Computed values

When C14H12ClNO2 (space group P-1, No. 2) is calculated with r2SCAN+rVV10, the enthalpy of formation is -0.2 eV atom⁻¹.

We ran r²SCAN on MnFe5 (space group Amm2) and found that its enthalpy of formation is 0.1 eV atom⁻¹.

We ran r²SCAN on Hf1 Ir1 Nb2 (space group F-43m, No. 216) and found that its enthalpy of formation is -0.5 eV atom⁻¹.

We ran r²SCAN on Be2 Ta2 W1 (space group P4/mbm, No. 127) and found that its enthalpy of formation is -0.3 eV atom⁻¹.

We ran r²SCAN on Mg2 Pd1 Sn1 (space group Pmmn, No. 59) and found that its enthalpy of formation is -0.4 eV atom⁻¹.

We ran r²SCAN on Ag1 Ca2 Cu2 (space group P4/mbm, No. 127) and found that its enthalpy of formation is -0.1 eV atom⁻¹.

We ran r2SCAN+rVV10 on Ca1 Sb3 (space group P-1, No. 2) and found that its enthalpy of formation is -0.5 eV atom⁻¹.

When Ni6 Si4 Y1 (space group P-6m2, No. 187) is calculated with r²SCAN, the enthalpy of formation is -0.7 eV atom⁻¹.

We ran r2SCAN+rVV10 on PN4H8At (space group P4/nbm) and found that its enthalpy of formation is -0.4 eV atom⁻¹.

We ran r²SCAN on Ca2 Ga3 Pt4 Ti1 (space group P-4m2, No. 115) and found that its enthalpy of formation is -1.0 eV atom⁻¹.

When Pd3 Sc1 Zn2 (space group Cmmm, No. 65) is calculated with r²SCAN, the enthalpy of formation is -0.7 eV atom⁻¹.

We ran r²SCAN on Sc3Pd2Zn4 (space group C2/m) and found that its enthalpy of formation is -0.5 eV atom⁻¹.

When Hf4 Mo1 Zn3 (space group P4/mmm, No. 123) is calculated with r²SCAN, the enthalpy of formation is -0.2 eV atom⁻¹.

We ran r²SCAN on As4 Sc1 Y3 (space group Cmmm, No. 65) and found that its enthalpy of formation is -1.7 eV atom⁻¹.

When Ge1 La1 Li1 (space group P-62m, No. 189) is calculated with r²SCAN, the enthalpy of formation is -0.8 eV atom⁻¹.

When As2 Ba1 La1 Ni2 (space group P-3m1, No. 164) is calculated with r²SCAN, the enthalpy of formation is -1.0 eV atom⁻¹.